{"formula": "bare Ru(0001) surface", "case": "reaction Hf(NEtMe)4 → C12H31HfN4* + H* (by C-H scission; Hf(NEtMe)4 = tetrakis(ethylmethylamido)hafnium) at a full inhibitor layer of 3-hexyne (bound by hexyne → C6H9* + ½ H2; 3.2 per nm²), less one molecule per cell,, 1.57 nm² surface unit cell", "xc": "r²SCAN+rVV10", "remark": "an unconfirmed saddle", "reacting C-H distance at the transition state [Å]": 1.91, "reacting H-Ru distance at the transition state [Å]": 1.70, "reacting C-Ru distance at the transition state [Å]": 3.35}